Calculated properties

When P_{S} (next to 1 Mg and 3 Zn) in MgZn2S3 (Pmn21) (1 of 12 replaced) is calculated with r2SCAN+rVV10, the calculated widest band gap in the vicinity of the Fermi level is 2.162 eV and the calculated energy separation between the highest filled and lowest empty states is 0.164 eV.

When Sb_{Se} (site 7 of 8) in ordered Mg0.375Cd0.25Zn0.375Se (Pm) (1 of 16 replaced) is calculated with r2SCAN (remark: doubtful: the moment doesn't fit the electron count, so bands are partly filled on this k-mesh), the calculated widest band gap in the vicinity of the Fermi level is 0.747 eV and the calculated energy separation between the highest filled and lowest empty states is 0.000 eV.

We ran optB88-vdW on Bi substituting for Y in scheelite-type YVO4 (I41/a) (1 in 4) and found that its calculated widest band gap in the vicinity of the Fermi level is 2.686 eV and its calculated energy separation between the highest filled and lowest empty states is 2.686 eV. Experimentally, undoped YVO4 (I41/amd) has an optical gap of 4.0 eV (approximate absorption edge).

When wurtzite CdSe is calculated with HLE16, the calculated widest band gap in the vicinity of the Fermi level is 1.860 eV and the calculated energy separation between the highest filled and lowest empty states is 1.860 eV. When it is measured, the band gap is 1.73 eV (wurtzite).